Compound; Space group; Functional; Result; lab value
Pd16AlBi7; I4mm; DFT-r2SCAN; "ρ 12.16 g/cc; cohesive energy 3.82 eV atom⁻¹; N(E_F) 0.376 per eV per atom"; -
TiRh3Al2; Immm; DFT-r2SCAN; "ρ 8.26 g/cc; decomposition energy ΔE_d (compound minus competing phases) 13 meV/atom; cohesive energy 5.79 eV atom⁻¹; N(E_F) 0.57 per eV per atom"; -
CsY3Ru8Ge4Si2As2; P4/mmm; DFT-r2SCAN; "ρ 7.37 g/cc; decomposition energy ΔE_d (compound minus competing phases) 14 meV/atom; cohesive energy 5.42 eV atom⁻¹; N(E_F) 0.42 per eV per atom"; -
CuZn3B6O13; Cm; r2SCAN+U; "ρ 4.26 g/cc; decomposition energy ΔE_d (compound minus competing phases) 25 meV/atom"; -
PdPtAu; P-3m1; DFT-r2SCAN; "ρ 17.38 g/cc; decomposition energy ΔE_d (compound minus competing phases) 46 meV/atom; cohesive energy 4.40 eV atom⁻¹; N(E_F) 1.08 per eV per atom"; -
MnTaW6Se16; Amm2; r2SCAN+rVV10; "ρ 8.68 g/cc; decomposition energy ΔE_d (compound minus competing phases) 46 meV/atom; cohesive energy 5.01 eV atom⁻¹"; -
α-Si3N4; -; DFT-r2SCAN; "ρ 3.19 g/cc; decomposition energy ΔE_d (compound minus competing phases) -497 meV/atom; cohesive energy 6.02 eV atom⁻¹"; density 3.18 g/cm³ (α hexagonal, theoretical density), cohesive energy 5.9124 eV per atom (α)
Bi2Te3O12; C2/c; DFT-r2SCAN; "ρ 7.19 g/cc; decomposition energy ΔE_d (compound minus competing phases) -12 meV/atom; cohesive energy 3.79 eV atom⁻¹"; -
Ca2Ni14B; P4_2/mnm; DFT-r2SCAN; "ρ 7.27 g/cc; decomposition energy ΔE_d (compound minus competing phases) 7 meV/atom; cohesive energy 4.56 eV atom⁻¹; N(E_F) 0.82 per eV per atom"; -
RhAuSn2; C2/m; DFT-r2SCAN; "ρ 10.85 g/cc; decomposition energy ΔE_d (compound minus competing phases) -31 meV/atom; cohesive energy 4.19 eV atom⁻¹; N(E_F) 0.37 per eV per atom"; -
Ta5Ge4; I4/m; DFT-r2SCAN; "ρ 11.79 g/cc; decomposition energy ΔE_d (compound minus competing phases) 265 meV/atom; cohesive energy 6.25 eV atom⁻¹; N(E_F) 0.63 per eV per atom"; -
Cs2BeAlTiO4(AsO4); Pc; DFT-r2SCAN; "ρ 3.91 g/cc; decomposition energy ΔE_d (compound minus competing phases) 24 meV/atom; cohesive energy 5.35 eV atom⁻¹"; -
Nd2Ni2Sn; Immm; DFT-r2SCAN; "ρ 8.16 g/cc; decomposition energy ΔE_d (compound minus competing phases) 39 meV/atom; N(E_F) 0.65 per eV per atom"; -
KVF6; R-3; DFT-r2SCAN; "ρ 3.04 g/cc; decomposition energy ΔE_d (compound minus competing phases) -114 meV/atom; cohesive energy 4.42 eV atom⁻¹"; -
LiBa2Ag16; R3m; DFT-r2SCAN; "ρ 8.50 g/cc; decomposition energy ΔE_d (compound minus competing phases) 3 meV/atom; cohesive energy 2.84 eV atom⁻¹; N(E_F) 0.24 per eV per atom"; -
Ta3VN4; P-6m2; DFT-r2SCAN; "ρ 13.14 g/cc; cohesive energy 7.26 eV atom⁻¹; N(E_F) 0.049 per eV per atom"; -
ScAlO3; R3c; DFT-r2SCAN; "ρ 4.08 g/cc; decomposition energy ΔE_d (compound minus competing phases) 55 meV/atom; cohesive energy 6.76 eV atom⁻¹"; ScAlO3 (perovskite, Pnma): density 4.28 g/cm³
Tl2NpO4; I4/mmm; DFT-r2SCAN; "ρ 9.04 g/cc; decomposition energy ΔE_d (compound minus competing phases) -7 meV/atom; cohesive energy 4.97 eV atom⁻¹"; -
AlTeI; Pnma; r2SCAN+rVV10; "ρ 4.38 g/cc; decomposition energy ΔE_d (compound minus competing phases) -34 meV/atom; cohesive energy 3.22 eV atom⁻¹"; -
TlV15F48; P-1; r2SCAN+U; "ρ 3.86 g/cc; decomposition energy ΔE_d (compound minus competing phases) 18 meV/atom"; -
MgSiB3; P-3m1; r2SCAN+rVV10; "ρ 2.42 g/cc; decomposition energy ΔE_d (compound minus competing phases) 136 meV/atom; cohesive energy 5.11 eV atom⁻¹"; -
nickeline (NiAs); P63/mmc; DFT-r2SCAN; "ρ 7.88 g/cc; cohesive energy 4.05 eV atom⁻¹; N(E_F) 0.46 per eV per atom"; density 7.72 g/cm³ (hexagonal)
Fe2As; Amm2; DFT-r2SCAN; "ρ 7.74 g/cc; decomposition energy ΔE_d (compound minus competing phases) 110 meV/atom; cohesive energy 4.03 eV atom⁻¹; N(E_F) 0.44 per eV per atom"; -
LaNi; Cmcm; DFT-r2SCAN; "ρ 7.22 g/cc; decomposition energy ΔE_d (compound minus competing phases) -15 meV/atom; cohesive energy 4.56 eV atom⁻¹; N(E_F) 0.79 per eV per atom"; -